Calculations on Ag in Im-3m with rSCAN (remark: doubtful: it includes the strain energy of another functional's geometry) yield a total energy with respect to the face-centered cubic phase of 42.00 meV per atom.